Calculated properties

According to r2SCAN, CsNaO [Cmcm] has a volume of 25 Å³/atom.

According to r2SCAN+U fit to orders, Monte Carlo, magnesium cobalt iron oxide (MgCoFe4O8) [F-43m, No. 216] (transition: Curie) has a TC (energy-mapping method) of 165 K.

According to r2SCAN+U, lithium manganese fluoride (LiMnF3) [R3m, No. 160] has a maximum on-site magnetic moment of 4.24 μ_B, a spontaneous magnetization of 0.00 T and a lowest energy among non-FM spin configurations, referenced to FM of -5 meV per magnetic atom.

According to PBE, Al2NiMgYLi [Cmcm, No. 63] has a ρ of 3.36 g/cc, an atomisation energy per atom of 3.55 eV atom⁻¹ and an electronic DOS g(EF) of 0.62 per eV per atom.

According to r2SCAN+rVV10, MnSnO3(OH) [Pc] has an E_f of -1.8 eV atom⁻¹.

At the r2SCAN level, tetragonal tungstia [P4/ncc, No. 130] shows a theoretical band gap of 1.5 eV. Experiment gives WO3 (γ, monoclinic I) a band gap of 2.6 eV (298 K).

According to r2SCAN, Ta3Ga2 intermetallic [P4/mbm, No. 127] has a theoretical band gap of 0.0 eV.

At the r2SCAN level, ZrNbAs [P4/nmm] shows a ρ of 7.80 g/cc, a decomposition energy (negative if stable) of 66 meV per atom, an atomisation energy per atom of 5.92 eV atom⁻¹ and an electronic DOS g(EF) of 0.55 per eV per atom.

According to r2SCAN+rVV10, Rb3CuCl5 [C2/c] has an E_f of -1.8 eV atom⁻¹.

According to r2SCAN, sodium lithium nitride (NaLi2N3) [Pmmm, No. 47] has a magnetization M of 0.0 μ_B/atom.

At the r2SCAN+U level, MnRb2OF4 [P4/mmm, No. 123] shows a volume of 18 Å³/atom.

At the PBE level, Hf4ReCu3 intermetallic [I4_1/amd, No. 141] shows a magnetization M of 0.0 μ_B/atom.

According to r2SCAN, actinium platinum antimonide (AcPtSb) [P2_13, No. 198] has a ρ of 10.33 g/cc, a decomposition energy (negative if stable) of 112 meV per atom and an atomisation energy per atom of 5.13 eV atom⁻¹.

According to r2SCAN+U, BeFeF4 [I-4] (remark: the magnetic order is undecided) has a magnetization M of 0.7 μ_B/atom.

According to r2SCAN+rVV10, Rb3Mg2HgBi3 intermetallic [Pmmn, No. 59] has an E_f of -0.5 eV atom⁻¹.

At the r2SCAN+rVV10 level, thallium thulium telluride (TlTmTe2) [P6_3/mmc, No. 194] shows a modulus of rigidity (G) of 21.5 GPa and an elastic modulus of 54 GPa.